We ran HSE06 on substitutional Gd on the Al site (GdAl) in Al1 As8 Ga7 (F4̄3m) (ordered compound, μ_i set to the pure elements) (remark: the guest's 4f shell is frozen; not checked against measurements) and found that its formation energy with Fermi level in mid gap is 0.22 eV, its most stable charge with Fermi level in mid gap is 0.00 e and its formation energy with Fermi level at valence band top (charge 0) is 0.22 eV. When a surface N atom (bonded to 2 H and 2 Hf, and to Hf of the adsorbate; level with the adsorbate-free surface's top heavy atom) beside intact adsorbed Hf(NMe2)4 on aminated monoclinic HfO2(001), with 3.8 bridging NH2 and 3.8 bridging OH per nm² (coverage 0.95 per nm²) is calculated with HSE06 ΔSCF on r2SCAN+rVV10 geometries (remark: its lab check passed, but had no case like this; the surface is metastable, as it has a lower form; at best metastable, as a reacted form is lower), the core-level N 1s binding energy (from the vacuum level of the adsorbate-free surface, calibrated to one measured line) is 402.38 eV. We ran HSE06 on r2SCAN geometries on an O atom (bonded to 2 Ga and 1 Zn; 2.97 Å from the defect) at an O vacancy (charge +2; the missing O was bonded to 1 Ga and 2 Zn; nearest metals Ga at 2.3 Å, Zn at 2.4 Å, Zn at 2.9 Å, Ga at 2.9 Å and Ga at 3.1 Å) in non-crystalline Ga-Zn oxide of metal composition Ga:Zn = 1:1 (remark: such values missed their lab check; a learned potential made the glass) and found that its quadrupole coupling C_Q of ¹⁷O is 5.59 MHz. We ran r2SCAN+rVV10 on the band of the O-H stretch of OH bonded to B (one mode per cell) at the reacting site before the step B-O-H* + HfCl4 → B-O-HfCl3* + HCl (earlier: BCl3 binds at O-H and loses Cl as HCl, then H2O replaces the grafted group's Cl with OH, releasing HCl (twice)) on α-cristobalite SiO₂(101) slab bearing 4.9 single silanols (≡Si-OH) per square nanometer of surface (simulation cell of 1.6 nm²) (remark: such values missed their lab check in r2SCAN+rVV10) and found that its harmonic wavenumber is 3808 cm-1, its anharmonic wavenumber (Morse estimate) is 3624 cm-1 and its harmonic wavenumber with D in place of H is 2772 cm-1. When anatase-phase TiO₂ in which 2 Mg and 4 Sb replace Ti atoms in a cell of 12 formula units (lowest-energy configuration found, relaxed to zero stress, space group P1̄, parent anatase axes with a ≤ b, single domain at 0 K and constant strain) is calculated with LDA (remark: the same calculation in r2SCAN+rVV10 missed its lab check), the mean static permittivity is 20.3, the static permittivity along a is 17.5, the static permittivity along b is 28.2 and the static permittivity along c is 15.3. We ran DD-PBE0 on r2SCAN geometries on a single Y impurity in porous organosilicate glass (SiCOH) with methyl groups numbering two-thirds of the Si atoms (total charge +1, sample mean over the set of cells) (remark: not checked against measurements; the glass is a bond-switching model; a saddle is unconfirmed; a lower path may be missing) and found that its barrier to migrate 10 Å from its lowest site is 5.53 eV. When rock salt AlN with As on 4.17% of the anion sites (Al₄₈N₄₆As₂ cell at its equilibrium lattice parameters) is calculated with PBEsol (remark: the same calculation in HSE06 missed its lab check), the calculated band gap (counting any defect levels) is 2.14 eV. When the Zr-H pair (Zr_Y–Hᵢ) in bixbyite yttria (charge -1, spin 1/2, on the Y site with 6 O at a mean 2.28 Å, about C1 symmetry, nucleus: O with 1 Zr at 2.17 Å and 3 Y at 2.25 to 2.32 Å, 2.17 Å from the atom with the most spin) is calculated with HSE06, the principal ¹⁷O hyperfine value (smallest in size) is -3.47 MHz, the principal ¹⁷O hyperfine value (middle in size) is -3.57 MHz, the principal ¹⁷O hyperfine value (largest in size) is -13.4 MHz and the core-polarization part of the isotropic ¹⁷O hyperfine coupling is 1.66 MHz. When the reaction H2O* → OH* + H* on Rh(211) precovered with 1.7 (MeCp) per nm² (1.78 nm² cell) is calculated with harmonic transition-state theory on optB88-vdW//rev-vdW-DF2 (remark: the same calculation in rev-vdW-DF2 missed its lab check on clean surfaces' barriers; the layer rearranges into a lower form than its reference; the layer has a lower arrangement that the search missed; counts from the reactant's rearranged layer), the log10 of the forward rate constant in s⁻¹ (200 °C) is 7.4, the log10 of the forward rate constant in s⁻¹ (300 °C) is 8.3 and the log10 of the forward rate constant in s⁻¹ (400 °C) is 8.9. When randomly placed I atoms on Cu sites in Cu (Fm-3m) (2.9 per 100 lattice sites, atoms at rest, averaged over directions) is calculated with LDA + Kubo-Greenwood on PBEsol geometries, the residual resistivity is 21.5 μΩ cm and the residual resistivity per defect concentration is 7.5 μΩ cm per % of sites. When a Pt atom (in C9H15Pt; bonded to 8 C) of the adsorbed product of the step Pt(MeCp)Me3 → C9H15Pt* + H* (Pt(MeCp)Me3 dissociates at a C-H bond of the ring's methyl) on (111) surface of platinum with 25% of its fcc hollows occupied by oxygen in a 2×2 superstructure (0.94 nm⁻² coverage) is calculated with PBEsol ΔSCF on r2SCAN+rVV10 geometries (remark: not checked against measurements; the program warned about the relaxation's electronic state; the product may have lower forms; less sure for a transition metal in a compound), the core-level Pt 4f7/2 binding-energy shift (relative to Pt bonded to 8 C in gaseous Pt(MeCp)Me3, after adding the adsorbate-free surface's work function) is -0.11 eV. We ran PBEsol on HSE06 geometries on the Ge-Ge pair (GeZr–GeZr) in monoclinic zirconium dioxide (charge +1, spin 1/2, about Ci symmetry, nucleus: Ge with 5 O at 1.82 to 1.96 Å, part of the defect, 1.85 Å from the atom with the most spin, mean of 2 alike) (remark: the isotropic part lacks core polarization) and found that its isotropic ⁷³Ge hyperfine coupling a is 11.1 MHz and its axial ⁷³Ge hyperfine coupling b (A∥ = a + 2b) is 0.18 MHz. We ran r2SCAN ΔSCF on HSE06 geometries on an added C atom (bonded to 3 H at 1.09 Å and 1 Si at 1.83 Å; 2.7 Å into the amorphous SiO2 from the interface) at a Si dangling bond (backed by three O) with added CH3 (charge 0; 2.8 Å into the amorphous SiO2 from the interface) in a stack of SiO2 on Si(001) (remark: atoms' shifts narrowly missed their lab check; one small model of the interface) and found that its core-level C 1s binding energy (from the valence band maximum of Si, calibrated to one measured line) is 283.75 eV. When Co in place of one Ru atom 4.6 Å below the Ru(10-10) surface is calculated with rev-vdW-DF2 (remark: this method missed its lab check on pure metals; its moment differs between functionals, so its structure may too; a lower magnetic state may have been missed), the substitution energy (Co taken from ferromagnetic solid Co, Ru returned to solid Ru) is 0.33 eV. We ran optB88-vdW//rev-vdW-DF2 on the CH₂CH₂OH adsorbate on Ir(111) precovered with ethylcyclopentadienyl at an areal density of 1.9 nm⁻² (A = 1.61 nm²) (remark: the same calculation in rev-vdW-DF2 missed its lab check on clean surfaces; the clean surface's cell may differ in width) and found that its change in adsorption energy from the clean surface (positive if weaker) is 0.17 eV. When diffusion of silver along the Σ3 (111)[11̄0] symmetrical tilt grain boundary in body-centered cubic molybdenum is calculated with r2SCAN (remark: this method missed its lab check), the segregation energy from its most stable site in bulk Mo (negative if bound) is -1.31 eV.